First-principles data

According to revPBE+D3(BJ), Zn₃Cd₂S₃Se₂ (space group No. 8) (remark: doubtful: it includes the strain energy of another functional's geometry) has a formation energy of -0.7 eV per atom.
According to PBE+D3, AgGaBr4 (space group C2/m) (remark: doubtful: it includes the strain energy of another functional's geometry) has a formation energy of -0.8 eV per atom.
According to LDA, SnCSi4 (space group Cm) (remark: doubtful: it includes the strain energy of another functional's geometry) has a formation energy of 0.4 eV per atom.
At the AM05 level, Ga3AsP2 (space group Cc) (remark: doubtful: it includes the strain energy of another functional's geometry) shows a formation energy of -0.4 eV per atom.